crystal	case	theory	remark	result
dissociative electron attachment to gas-phase SiHClBrI yielding SiHClI⁻ + Br	-	PBE0-D3(BJ)//ωB97X-D3(BJ)	not checked against measurements	minimum energy thermochemically required for the reaction at 0 K 1.31 eV
hexafluorobutadiene adsorbed on bare Si0.5Ge0.5(100), with buckled dimers (p(2×2))	intact molecule, surface coverage 0.82 nm^-2	RPBE-D3//r²SCAN+rVV10	the same calculation in r2SCAN+rVV10 missed its lab check; one random arrangement of the alloy	adsorption energy E_ads (negative = exothermic) -1.86 eV
amorphous SiO2 with 4.1 OH per nm²	C atom (in C4H10O2Si; bonded to 3 H and C; one of 2 alike) of the adsorbed product of the step O-H* + O-Si(OEt)3* → (O)2Si(OEt)2* + EtOH (earlier: Si(OEt)4 binds at O-H and loses OEt as EtOH), coverage 0.69 per nm²	HSE06 ΔSCF on r²SCAN+rVV10 geometries	not checked against measurements; one small patch, and a learned potential made the glass; the surface is metastable, as it has a lower form; the product may have lower forms	core-level C 1s binding-energy shift (relative to C bonded to 3 H and C in gaseous Si(OEt)4) 0.13 eV
Pca2_1 ZrO2 (100) slab in vacuum (6 cation layers)	c as the polar axis, uptake of 1 HF per surface in a 26 Å² cell	r²SCAN+rVV10	the same calculation in HSE06 missed its lab check; sensitive to the arrangement of H; the k-mesh can miss a band edge	mean bulk-based ionization potential (IP) of the top and bottom surfaces 7.99 eV
*MoO2Cl2 → *MoO2Cl + *Cl on Mo(110) predosed with hydrogen to 10.7 atoms nm⁻²	supercell area of 1.12 nm²	rev-vdW-DF2	this method missed its lab check on clean surfaces' barriers; the layer rearranges into a higher form than its reference, and a lower one may exist; it may split as it lands	forward activation barrier from the adsorbed reactant 0.43 eV
Zn and Ti co-doped wurtzite GaN (12.5% and 12.5% of cation sites, respectively)	stress-free, single Ga36Zn6Ti6N48 special quasirandom structure, collective polarization reversal through the hexagonal-BN-like intermediate	LDA	the same calculation in r2SCAN+rVV10 missed its lab check; real films switch at far lower fields	intrinsic coercive field from the maximum slope of the switching path, forward 28.0 MV/cm; Ec,int from the path's maximum slope, backward direction 28.8 MV/cm
reaction RhBr(CO)2(g) + e⁻ → RhBr(CO)⁻(g) + CO(g)	-	r²SCAN-D4//ωB97X-D3(BJ)	not checked against measurements	minimum energy thermochemically required for the reaction at 0 K -0.61 eV
the gas-phase dissociative electron attachment e⁻ + CFBr2 → CFBr⁻ + Br	-	PBE0-D3(BJ)//ωB97X-D3(BJ)	not checked against measurements	minimum energy thermochemically required for the reaction at 0 K 0.77 eV
bare TiN(100) versus amorphous SiO2 with 4.1 OH per nm²	initial uptake of (2,4-dimethylpentadienyl)(ethylcyclopentadienyl)ruthenium after the inhibitor butanal (100 Pa; a full layer wherever it stays), precursor at 10 Pa	transition-state theory on optB88-vdW//r²SCAN+rVV10 (no better than guessing on published processes)	r2SCAN+rVV10 missed its lab check on sticking probabilities; first steps on ideal surfaces, not a film's selectivity; one patch of a glass that a learned potential made; the limits are for a further step that takes 1 s or no time; the slab has a lower form; this approach missed its lab check on selectivity; uptake on SiO2 is rough; uptake on TiN(100) may be too low	lower limit of the base-10 logarithm of the rate of uptake on TiN(100) relative to that on SiO2 at 150 °C -70.1; upper bound on log10(r_TiN(100)/r_SiO2) at 150 °C -65.8
oxygen interstitial defect in amorphous In-Ga-Zn oxide of metal composition In:Ga:Zn = 1:3:6	site geometry at q = 0: peroxide, O(1)–Zn 1.96, 1.98 Å, O(2)–Zn 2.01, 2.07 Å, EF = EC, ½O2 reference	r²SCAN	a learned potential made the glass; not checked against measurements, and a related check on crystals missed; one site in one model	E^f (q = -2) -1.17 eV
product complex of the gas-phase reaction WF6 + Si(OH)2(OSiH3)2 → W(OSi(OH)(OSiH3)2)F5 + HF	singlet; second reactant: a molecular model of a geminal silanol; surface modeled: silica	PW6B95-D3(BJ)//ωB97X-D3(BJ)	not checked against measurements	enthalpy minus the summed enthalpies of the isolated reactants, all at 298 K -51.3 kJ mol⁻¹
diamond cubic Si	La diffusing interstitially, path: the lowest for long-range travel, charge +3	PBEsol	a change of spin could lower the barrier	diffusion barrier 0.89 eV
gas-phase reaction GeH3(OH) → GeH2(OH) + H	-	a collision-limit estimate on CCSD(T)//PBE0-D3(BJ)	not checked against measurements	log10 of the upper-bound first-order rate constant (s⁻¹) in the high-pressure limit at 200 °C -22.0; log10 of the upper-bound first-order rate constant (s⁻¹) in the high-pressure limit at 300 °C -15.2; log10 of the upper-bound first-order rate constant (s⁻¹) in the high-pressure limit at 400 °C -10.4
sellaite (MgF2)	In(Mg) defect	DD-RSH-CAM	-	nearest-neighbour In–F distance, charge state +1 2.04 angstrom; displacement of In from the lattice site in charge state +1 0.00 angstrom; nearest-neighbour In–F distance, charge state -1 2.37 angstrom; displacement of In from the lattice site in charge state -1 0.26 angstrom
low-density amorphous InGaZnO4 (4.75 g/cm³)	96 O atoms, defect-free quenched configuration #6	r²SCAN	not checked against measurements; a learned potential made the glass	mean initial-state 1s binding energy of the 13 O atoms bound to 2 Ga and 1 Zn minus that of all O atoms 0.06 eV; mean initial-state 1s binding energy of the 4 O atoms bound to 1 Ga and 2 Zn minus that of all O atoms -0.28 eV; mean initial-state 1s binding energy of the 7 O atoms bound to 2 In and 1 Ga minus that of all O atoms -0.02 eV; initial-state ⟨ΔEB⟩ for O 1s (4 sites coordinated by 2 In, 1 Ga and 1 Zn, relative to ⟨EB⟩ of all O sites) 0.07 eV; mean initial-state 1s binding energy of the 6 O atoms bound to 2 In and 1 Zn minus that of all O atoms -0.22 eV; mean initial-state 1s binding energy of the 5 O atoms bound to 2 In and 2 Zn minus that of all O atoms -0.16 eV
[Co(NO3)(H2O)5]²⁺ complex in water	octahedral, singlet, ligand bound by 1 O; ligand, in any protonation state: nitrate	B3LYP-D4/C-PCM with no outer waters	-	harmonic frequency of the highest-energy normal mode 3754 cm⁻¹
OH-terminated Cu2O(100) (5.6 bridging groups per nm², a model for native Cu oxide) relative to OH-terminated amorphous SiO2 (4.1 groups per nm²)	initial uptake of tricarbonyl(trimethylenemethane)ruthenium after the inhibitor trimethoxy(propyl)silane (100 Pa; a full layer wherever it stays), precursor partial pressure 10 Pa	transition-state theory on optB88-vdW//r²SCAN+rVV10 (no better than guessing on published processes)	r2SCAN+rVV10 missed its lab check on sticking probabilities; first steps on ideal surfaces, not a film's selectivity; one patch of a glass that a learned potential made; the limits are for a further step that takes 1 s or no time; the reference surface relaxed to a lower form; the slab has a lower form; this approach missed its lab check on selectivity; uptake on oxidised Cu may be too low	lower limit of log10 of the uptake rate on oxidized Cu over that on SiO2 at 150 °C -8.4; lower limit of log10 of the uptake rate on oxidized Cu over that on SiO2 at 250 °C 3.7; lower limit of log10 of the uptake rate on oxidized Cu over that on SiO2 at 350 °C 3.2; upper limit of log10 of the uptake rate on oxidised Cu over that on SiO2 at 150 °C -2.8; upper limit of log10 of the uptake rate on oxidised Cu over that on SiO2 at 250 °C 9.2; upper limit of log10 of the uptake rate on oxidised Cu over that on SiO2 at 350 °C 7.9
W(110) with 8.0 F per nm² on its terrace	etch step *WF3 + *F → WF4(g) (the W is an adatom, and takes F from the terrace), 1.13 nm² cell	r²SCAN+rVV10	not checked against measurements; a higher saddle may lie on the way; a structure isn't fully relaxed	effective barrier including desorption, defined as the largest rise from any state to a later state 4.94 eV
La-incorporated HfO2/SiO2 on Si(001)	O atom (bonded to 2 Si at 1.64 Å with an angle of 136°; 3.5 Å from the defect's centre; 0.9 Å into the amorphous SiO2 from the Si/SiO2 interface at the channel's lower face) at a Si dangling bond (backed by three Si) (charge +1; 0.9 Å into the Si from the Si/SiO2 interface at the channel's lower face) in a stack	HSE06	one small model of the interface	q_IAO(O) in the ground state -0.89 e
gas-phase ligand exchange ZnCl2 + SiH3N(CH3)2 → Zn(N(CH3)2)Cl + SiH3Cl	-	r²SCAN-D4//ωB97X-D3(BJ)	not checked against measurements	reaction enthalpy ΔHr (298 K) 68.7 kJ mol⁻¹
the reaction TaCl5* + SiI3* → TaCl4* + SiClI3* on Si-terminated TaSi2(10-12)	-	optB88-vdW//rev-vdW-DF2	this method puts whole depositions too far uphill	reaction energy relative to isolated adsorbed species, without coadsorbate interactions 0.95 eV
reaction Al(C2H5)3(g) + RuO4(g) → RuAl(s) + 3/2 C2H4(g) + 3/2 C2H6(g) + 2 O2(g)	-	CCSD(T) with measured sublimation enthalpies and rev-vdW-DF2's formation energy of the solid	-	enthalpy change of the reaction at 298 K 1.07 eV
the gas-phase reaction Cu(dmap)2 + H2O → Cu(OH)(dmap) + Hdmap	dmap: 1-dimethylamino-2-propoxo	PBE0-D3(BJ)	not checked against measurements	ΔrH(298 K) 86.1 kJ mol⁻¹; ΔrS(298 K, 1 bar) 69 J/(mol K)
one Mo dopant at a first-layer Rh lattice site of the Rh(111) slab	-	RPBE on rescaled rev-vdW-DF2 geometries	the same calculation in rev-vdW-DF2 missed its lab check on pure metals	substitutional formation energy E_form (Mo supplied by solid molybdenum, Rh removed to solid rhodium) -0.55 eV; segregation energy relative to the equivalent site 4.3 Å below the surface (negative if this site is favored) 0.44 eV